Computed values

Within WC, rock-salt VN in Fm-3m (remark: doubtful: it includes the strain energy of another functional's geometry) is found to have an E_f of -1.17 eV per atom. In the lab, it shows a formation enthalpy of -217.1 kJ/mol (fcc).

Within DFT (LDA), tetragonal Ge2C in I4/mmm, #139 (remark: doubtful) is found to have an electronic density of states near the Fermi level (within about 0.2 eV) of 0.414 states/eV per atom.